Simulation summary

Formula  Space group  System  Functional  Remark  Result
SnAu3P7  No. 11  carbon dopant on a phosphorus site, crystallographic site 4f, (x, y, z) = (0.17, 0.08, 0.83)  r2SCAN with HSE06 band edges  -  ε(0/-) − Ev 0.02 eV; Ec − ε(0/-) 0.46 eV
Zn2CdS3  No. 9  indium dopant on a cadmium site, in the growth environment that most promotes this defect  r2SCAN with HSE06 band edges  further charges may be stable  formation energy E_f of the defect with charge +1 for a Fermi level at the top of the valence band -1.65 eV; formation energy E_f of the defect with charge -1 for a Fermi level at the top of the valence band 4.04 eV
AgMg2InS4  I-42m  Zn on In's site, in the growth that favours it most  r2SCAN with HSE06 band edges  further charges may be stable  defect formation energy E^f for a mid-gap Fermi level 0.54 eV
Zn2BO4H  No. 4  (10-2) surface, terminated by ZnO over Zn  DFT-r2SCAN  -  γ_surf 0.6 J/m²
VAlF6  No. 148  -  r2SCAN+U  -  local magnetic moment on V 1.55 Bohr magnetons
Al2SrSiS6  No. 15  (021) surface, terminated by Al over AlS4, from the bulk band edges  r2SCAN+rVV10  -  ionization potential 6.5 eV
BaO3  No. 41  (011) surface, terminated by a half layer of O over a half layer of Ba and O, from the bulk band edges  DFT-r2SCAN  -  ionization potential 4.2 eV
NbGaO4  No. 12  (001) surface, terminated by 2 O over Ga, from the bulk band edges  DFT-r2SCAN  -  CBM depth below vacuum 3.5 eV
PtRhCo2  No. 123  (001) surface, terminated by 2 Co over RhPt  DFT-r2SCAN  -  vacuum work function 4.3 eV
Ba3SrO4  Cmmm  Pr on Sr's site  r2SCAN with HSE06 band edges  further charges may be stable; 4f levels left out  ε(+/0) − Ev 3.40 eV; Ec − ε(+/0) 0.00 eV
TiAu2Te3  No. 12  (20-1) surface, terminated by Te over Te and TiTe  r2SCAN+rVV10  -  γ_surf 0.3 J/m²
Pb2CaP2  No. 194  -  DFT-HSE06  -  computed monolayer energy gap 1.61 eV
ZrSi2  Cmcm  Si and Zr on each other's sites, charge: 0  DFT-r2SCAN  -  formation energy of a close antisite pair 3.82 eV
Ba3SiO5  No. 140  barium self-interstitial  DFT-HSE06  further charges may be stable  ε(2+/0) − Ev 4.01 eV; Ec − ε(2+/0) 1.01 eV
Zr2.875Rh0.125N4  Pnma  random alloy  DFT-r2SCAN  -  volume 12 Å³/atom
polar orthorhombic HfO2  -  Vac_O-mediated C_O diffusion, neutral charge state  DFT-HSE06  -  E_mig along [0 0 1] 1.56 eV; energy of the highest-lying transition state in which the impurity atom moves 1.54 eV
SrZrP2O8  No. 2  hydrogen in an interstitial position, in the growth environment that most promotes this defect  r2SCAN with HSE06 band edges  -  defect formation energy E^f for a mid-gap Fermi level 1.00 eV
Bi2O2Se  C2/c  Gd on Bi's site  DFT-HSE06  4f levels left out  ε(2+/0) − Ev 0.74 eV; Ec − ε(2+/0) 0.87 eV
stannite-type SnHgCu2S4  -  (101) surface, terminated by Hg over S  DFT-r2SCAN  -  vacuum work function 5.6 eV
CaAlSiO4F  C2/c  Si vacancy  r2SCAN with HSE06 band edges  further charges may be stable  ε(0/2-) − Ev 2.85 eV; Ec − ε(0/2-) 4.42 eV; ε(2-/3-) − Ev 3.57 eV; Ec − ε(2-/3-) 3.70 eV; ε(3-/4-) − Ev 4.29 eV; Ec − ε(3-/4-) 2.98 eV
CrScN2  No. 166  (10-14) surface, terminated by CrScN2 over CrScN2, from the bulk band edges  DFT-HSE06  -  CBM depth below vacuum 2.0 eV
Mo2Se3S  P-6m2  (0001) surface, ending in S over Mo and, on the other side, ending in Se over Mo, Se, Se, Mo, Se and Se  r2SCAN+rVV10  -  surface energy γ̄ (mean of top and bottom surfaces) 0.20 J/m²; cleavage energy per unit area 24.5 meV/Å^2; mean surface stress (fxx + fyy)/2 (tension positive) 0.0 N/m
Ga3ScN4  No. 8  gallium-on-scandium antisite defect  DD-RSH-CAM  -  emission FWHM at 300 K for electron capture in charge state +1 0.55 eV
(CuxAu1−x)2O (x = 0.875)  No. 224  randomly substituted solid solution  DFT-r2SCAN  -  heat of mixing -4.6 meV per atom; regular solution parameter Ω -0.063 eV per shared site; theoretical density 7.33 g/cm^3; deviation from Vegard's law, (V − V_Vegard)/V_Vegard 0.1 %